First-principles data

r2SCAN meta-GGA predicts that Ag2CuGeS4 (Pmn2_1, #31) has an electric field gradient Vzz at Ag of 5.21 ×10²¹ V/m², an asymmetry parameter of the electric field gradient at Ag of 0.47, an electric field gradient Vzz at Cu of -1.34 ×10²¹ V/m², an asymmetry parameter of the electric field gradient at Cu of 0.33, an abs(CQ) for Cu of 7.13 MHz and a highest Cu NQR frequency of 3.63 MHz. r2SCAN meta-GGA predicts that CsPuO4 (P21/c) has a convex hull distance ΔE_hull of 0.0 meV atom⁻¹, a crystal binding energy relative to isolated atoms of 4.97 eV per atom, a crystallographic density Dx of 6.60 g/cm³ and a formation energy with SOC of -2.495 eV per atom. r2SCAN meta-GGA predicts that SrB2Se4 (P2_1/c, #14) has an n-type DOS effective mass of 3.4 m_e, an effective conduction band density of states (300 K) of 1.6e+20 cm^-3, a ΔE to next CB of 0.00 eV, a hole effective mass mh* of 1.4 m_e, a hole DOS effective mass of 2.3 m_e and an effective density of states in the valence band at 300 K of 8.7e+19 cm^-3. r2SCAN meta-GGA predicts that Ti5MoSn2 (I4/mmm, #139) has an average volume of titanium atoms by Bader partitioning of 13.0 Å³, an average volume of molybdenum atoms by Bader partitioning of 24.5 Å³ and an average volume of tin atoms by Bader partitioning of 25.7 Å³.